Calculated properties

r2SCAN gives Rh₂CoSe₂S₂ (Imma) a formation energy of -0.5 eV per atom.

HSE12s gives Zr2TiCu3 (P4/mmm) a volume of 17 Å³ per atom.

PET-OMat-S (machine-learned potential) gives Zn₂CdMgTe₄ (P3m1) an elastic constant C44 of 13.07 GPa, a Poisson's ratio (Hill average) of 0.316, a longitudinal speed of sound in a polycrystal of 3.421 km/s, a transverse speed of sound in a polycrystal of 1.774 km/s and an elastic Debye temperature of 185.3 K.

r2SCAN gives Mn₆Te₅S (R3) (uniaxially strained by +1.6% along [11-20]) a largest spin moment on one atom of 4.405 μB, an energy relative to the unstrained cell of 1.248 meV/atom and a uniaxial stress, positive in tension of 1.075 GPa.

rev-vdW-DF2 gives Sn₂HfS₂Se₄ (Cm) (uniaxially strained by +2.4% along [010]) a volume of 25 Å³ per atom.

r2SCAN gives WY₆S₁₂ (R-3) a volume of 23 Å³ per atom.

TM predicts that Ca₃Sb₂P (P-62m) (remark: doubtful) has a density of states within about 0.4 eV of the Fermi level of 0.158 states/eV per atom.

r2SCAN gives AlGa₆N₃As₄ (R3m) (using the Ga₆AlN₃P₄ cell parameters) a calculated band gap of 0.0 eV.

PBEsol gives Ag2AlH5 (P4/mmm) a calculated band gap of 0.0 eV.

PBEsol predicts that rhombohedral perovskite GaLaO₃ (applied [0001]–[1-100] shear of +5.4%) has a hole mass (harmonic mean over directions) of 1.254 m_e, an energy relative to the unstrained cell of 7.958 meV/atom and a shear stress of 4.180 GPa.

r2SCAN predicts that Tl₂SiS₃ (C2/m) (remark: doubtful) has a mean electron effective mass of 0.46 electron masses.

LDA gives Au₆PtCoMn (Cm) a density of states within about 0.2 eV of the Fermi level of 0.901 states/eV per atom, a spin polarisation near the Fermi level of -65.04 % and a largest spin moment on one atom of 3.941 μB.

evGW0@r²SCAN predicts that KHBr₂ (I4/mcm) (applied [001]–[100] shear of +4.5%) has a calculated band gap of 7.3 eV.

PBEsol gives BiInTi₆ (Pm-3) a Poisson's ratio (Hill average) of 0.376, a longitudinal speed of sound in a polycrystal of 4.729 km/s, a transverse speed of sound in a polycrystal of 2.105 km/s and an elastic Debye temperature of 271.4 K.

PBEsol predicts that BiNa₂CsSe₄ (I-42m) has a density of 4.341 g/cm³, a mean distance to the nearest neighbour of 2.801 Å, a lattice constant a of 7.724 Å, a lattice constant c of 9.025 Å and a mean distance from the Bi site to its 4 nearest neighbours of 2.594 Å.

PBEsol gives TaLa₃S₇ (Cmcm) a formation energy of -1.8 eV per atom.